ordered CdMnS0.5Se1.5 (P1, #1), ε_[001] = +2.4%, uniaxial by r²SCAN -> CBM effective mass 0.20 m0